Calculated properties

Bi at the coincidence interface of Cu(001) with TiN(001), one solute atom per 0.83 nm², matched at 13:9 surface cells, rotated by 33.7°, TiN strained by 1.5% and 1.5% | PBEsol (remark: not checked against measurements; an idealized interface, with no sites tried inside the TiN) | lowest segregation energy, referenced to a substitutional site in bulk Cu (negative values favour segregation): -1.34 eV
gaseous NbF3I2 | ωB97X-D3(BJ) | dipole moment: 1.31 D
thermal ALD of MoSi2 on Mo/Si-terminated tetragonal MoSi2(110) from MoCl4, then SiH2I2, doses: 10 Pa for 2 s then 100 Pa for 10 s, with 5 s purges | a mean-field microkinetic model on optB88-vdW//rev-vdW-DF2 (worse than guessing on published processes) (remark: this model missed its lab check; some by-products' volatility is assumed; self-limited growth; the amount may depend on the film's assumed reach) | net Mo deposition per ALD cycle at 300 °C: 20 atoms/nm² | net Si deposition per ALD cycle at 300 °C: 40 atoms/nm² | net Mo deposition per ALD cycle at 400 °C: 25 atoms/nm² | net Si deposition per ALD cycle at 400 °C: 51 atoms/nm²
amorphous GaZnO_x (Ga/Zn = 1/2), Zn atom (bonded to 4 O; 3.77 Å from the defect) at an O vacancy (charge 0; the missing O was bonded to 3 Ga; nearest metals Ga at 1.4 Å, Ga at 1.7 Å, Ga at 2.4 Å, Zn at 3.4 Å and Zn at 3.7 Å) | r²SCAN (remark: such values missed their lab check; a learned potential made the glass; includes a lasting rearrangement of the glass) | C_Q(⁶⁷Zn): -14.1 MHz | asymmetry parameter η of the electric field gradient tensor: 0.74